First-principles data

| formula | space group | method | me* [m_e] |
|---|---|---|---|
| Sb3AsSe6 | P2_1/m | r²SCAN+rVV10 | 0.29 |
| Al12CaO19 | P6_3/mmc | r²SCAN | 0.45 |